Simulation summary

We ran r²SCAN on HSE06 geometries on interstitial H in monoclinic HfO2 (space group P21/c) (charge 0, spin 1/2, about C1 symmetry, nucleus: O with 1 H at 1.80 Å and 3 Hf at 2.07 to 2.15 Å, 1.8 Å from the atom with the most spin) (remark: this charge is never the stable one; in a test radical the isotropic part was over 25% off the all-electron value) and found that its isotropic ¹⁷O hyperfine constant A_iso is -81.1 MHz and its b(¹⁷O) in A∥ = a + 2b is -23.8 MHz.
We ran r²SCAN on HSE06 geometries on interstitial O next to interstitial O in alpha-quartz SiO2 (space group P3221) (charge 0, spin 1, about C1 symmetry, nucleus: O with 2 Si at 1.62 Å, 2.78 Å from the atom with the most spin) (remark: in a test radical the isotropic part was over 25% off the all-electron value) and found that its isotropic ¹⁷O hyperfine constant A_iso is -2.09 MHz and its b(¹⁷O) in A∥ = a + 2b is -0.74 MHz.